DFT results

At the r2SCAN level, Y2MgCo2 in Cmmm shows a plasma frequency of 2.66 eV, a rms Fermi velocity of 2.95 ×10⁵ m/s, a resistivity times mean free path of 22.6 ×10⁻¹⁶ Ω m², a lowest plasma frequency of 2.58 eV, a highest plasma frequency of 2.79 eV and a resistivity times mean free path along best axis of 19.5 ×10⁻¹⁶ Ω m².
According to r2SCAN, Fe3Co4Al in P4/mmm has a nearest neighbours (Fe–Co) of 2.44 Å and a nearest neighbours (Co–Al) of 2.48 Å.